Simulation summary

Calculations on a stack of SiO2 on the polar faces of 4H-SiC (interface 1, the Si face, (0001), of 4H-SiC against SiO2) with HISS (remark: one small model of the interface; the same calculation in HSE06 missed its lab check) yield a valence band offset (VBM of 4H-SiC less that of amorphous SiO2) of 2.56 eV and a conduction band offset (CBM of amorphous SiO2 less that of 4H-SiC) of 2.30 eV. With HSE06, we obtain for a stack of SiO2 on Si(001) (interface 1) (remark: one small model of the interface; this method missed its lab check) a valence band offset, E_VBM(Si) − E_VBM(a-SiO₂) of 3.60 eV and a CB offset for electrons in silicon at the barrier of amorphous SiO₂, EC(a-SiO₂) − EC(Si) of 2.75 eV. Calculations on a stack of SiO2 on Si0.5Ge0.5(001) strained to Si (interface ID: 1) with HSE06 (remark: one small model of the interface; the alloy is an ordered stand-in; this method missed its lab check) yield a VBM difference, Si₀.₅Ge₀.₅ minus amorphous SiO₂ of 3.99 eV and a conduction band offset (CBO) of amorphous SiO₂ relative to Si₀.₅Ge₀.₅, positive if the amorphous SiO₂ CBM is higher of 2.74 eV. Calculations on a stack of Al2O3 on Ga-terminated GaSb(001) (interface 1, the upper cation-terminated (001) face of GaSb against Al2O3) with HSE06 (remark: one small model of the interface; this method missed its lab check) yield a VBM difference, GaSb minus amorphous Al₂O₃ of 3.08 eV and a conduction band offset (CBO) of amorphous Al₂O₃ relative to GaSb, positive if the amorphous Al₂O₃ CBM is higher of 1.81 eV. Calculations on a stack of HfO2/SiO2 on Si(001) (model 2) (interface 1, the upper (001) face of Si against SiO2) with HSE06 (remark: one small model of the interface; this method missed its lab check) yield a valence band offset, E_VBM(Si) − E_VBM(a-SiO₂) of 3.96 eV and a CB offset for electrons in silicon at the barrier of amorphous SiO₂, EC(a-SiO₂) − EC(Si) of 2.39 eV. With rev-vdW-DF2 with spin-orbit coupling, we obtain for the 2D heterojunction of monolayer PtS₂ and polar α-In₂Se₃-structured monolayer Ga₂S₃ ((1×1)/(1×1) heterostructure, polar layer lattice-matched by strain and polarized away from the PtS₂ on its six-coordinate side) (remark: not checked against measurements) a VBO (PtS₂ − polar layer) of 0.695 eV, a top of the PtS₂ valence band referred to the vacuum level under the polar layer of -4.711 eV, a conduction band offset of PtS₂ relative to the polar layer of 0.484 eV and a PtS₂ CB edge vs. vacuum below the polar layer of -3.196 eV. With TASK, we obtain for a stack of HfO2 on In-terminated InAs(001) (interface 1, the upper cation-terminated (001) face of InAs against HfO2) (remark: one small model of the interface; the same calculation in HSE06 missed its lab check) a VBM difference, InAs minus amorphous HfO₂ of 2.01 eV and a conduction band offset (CBO) of amorphous HfO₂ relative to InAs, positive if the amorphous HfO₂ CBM is higher of 2.73 eV. With HISS, we obtain for a stack of orthorhombic HfO2(100) on amorphous SiO2 (interface ID: 1) (remark: one small model of the interface; the same calculation in HSE06 missed its lab check) a valence band offset (VBM of orthorhombic HfO2 less that of amorphous SiO2) of 0.60 eV and a conduction band offset (CBM of amorphous SiO2 less that of orthorhombic HfO2) of 1.03 eV. Calculations on monolayer MoS₂ supported by a polar CuBiP₂S₆ monolayer (2×2 on 1×1 unit cells, mismatch taken up by the polar layer, its dipole directed away from MoS₂, which is on the side opposite the Cu atoms) with HSE06 on r²SCAN+rVV10 geometries (remark: not checked against measurements) yield a VBO (MoS₂ − polar layer) of 0.553 eV, a top of the MoS₂ valence band referred to the vacuum level under the polar layer of -6.007 eV and a MoS₂ CB edge vs. vacuum below the polar layer of -3.903 eV. With HISS, we obtain for Si₃N₄ on (001)-oriented silicon (interface ID: 1) (remark: one small model of the interface; the same calculation in HSE06 missed its lab check) a valence band offset, E_VBM(Si) − E_VBM(a-Si₃N₄) of 1.79 eV and a CB offset for electrons in silicon at the barrier of amorphous Si₃N₄, EC(a-Si₃N₄) − EC(Si) of 2.08 eV. With rev-vdW-DF2, we obtain for the 2D heterojunction of monolayer ZrSe₂ and polar α-In₂Se₃-structured monolayer Ga₂Se₃ ((1×1)/(1×1) heterostructure, polar layer lattice-matched by strain and polarized away from the ZrSe₂ on its six-coordinate side) (remark: not checked against measurements) a VBO (ZrSe₂ − polar layer) of 0.328 eV, a top of the ZrSe₂ valence band referred to the vacuum level under the polar layer of -4.647 eV, a conduction band offset of ZrSe₂ relative to the polar layer of -0.334 eV and a ZrSe₂ CB edge vs. vacuum below the polar layer of -4.274 eV. Calculations on the 2D heterojunction of monolayer SnSe₂ and polar α-In₂Se₃-structured monolayer Ga₂Se₃ ((1×1)/(1×1) heterostructure, polar layer lattice-matched by strain and polarized away from the SnSe₂ on its six-coordinate side) with r²SCAN+rVV10 (remark: not checked against measurements) yield a VBO (SnSe₂ − polar layer) of 0.147 eV, a top of the SnSe₂ valence band referred to the vacuum level under the polar layer of -5.081 eV, a conduction band offset of SnSe₂ relative to the polar layer of -0.150 eV and a SnSe₂ CB edge vs. vacuum below the polar layer of -3.968 eV.